{"formula": "YAl5N6", "sg": "P3m1, trigonal", "case": "+3% isotropic strain within the (11-20) plane", "xc": "GGA-PBE", "lattice constant a [Å]": 3.282, "lattice constant c [Å]": 16.21, "density [g/cm³]": 3.461, "mean distance to the nearest neighbour [Å]": 1.968, "shortest distance from Y to its first shell of neighbours [Å]": 2.141, "longest distance from Y to its first shell of neighbours [Å]": 2.418}
{"formula": "TaWSe4", "sg": "P-3m1", "case": "-0.8% uniaxial strain along [1-100]", "xc": "PBE+D3(BJ)", "volume [Å³ per atom]": 21}
{"formula": "lead dihydride", "sg": "P4_12_12, tetragonal", "xc": "GGA-PBEsol", "hole mass (harmonic mean over directions) [m_e]": 0.993}
{"formula": "AgIn2", "sg": "R3m, rhombohedral", "case": "-0.75% [11-20] uniaxial strain", "xc": "GGA-PBE", "density of states within about 0.2 eV of the Fermi level [states/eV per atom]": 0.426, "uniaxial stress, positive in tension [GPa]": -0.043}
{"formula": "Co2SbVO6", "sg": "Cmcm, orthorhombic", "xc": "r²SCAN", "magnetic moment [μB per atom]": 0.0}
{"formula": "Ta3Nb3V2N8", "sg": "P3m1, trigonal", "xc": "MACE-MPA-0 (machine-learned potential)", "bulk modulus [GPa]": 322}
{"formula": "Al6PAs5", "sg": "P3m1, trigonal", "xc": "r²SCAN", "hole mass (harmonic mean over directions) [m_e]": 0.294}
{"formula": "CrTiHfN3", "sg": "P3m1, trigonal", "xc": "r²SCAN", "magnetic moment [μB per atom]": 0.4}
{"formula": "Mg2PbSbBr3", "sg": "P4/mmm, tetragonal", "xc": "PET-OMat-S (machine-learned potential)", "lowest optical phonon at the zone centre (negative if imaginary) [cm⁻¹]": -118.7}
{"formula": "SnZnO2", "sg": "Pm", "case": "at 1 GPa", "xc": "rev-vdW-DF2", "longest distance from O to its first shell of neighbours [Å]": 2.137, "change in volume [%]": -5.806}
{"formula": "barium ditelluride", "sg": "I4/mcm, tetragonal", "xc": "GGA-PBEsol", "lowest optical phonon at the zone centre (negative if imaginary) [cm⁻¹]": -32.90}
{"formula": "TiBiFe2O6", "sg": "R3, rhombohedral", "xc": "CHGNet 0.3.0 (machine-learned potential)", "shear modulus (Hill average) [GPa]": 34.09, "Young's modulus (Hill average) [GPa]": 92.73, "elastic constant C11 [GPa]": 187.1, "elastic constant C12 [GPa]": 108.7, "elastic constant C13 [GPa]": 78.51, "elastic constant C33 [GPa]": 125.3}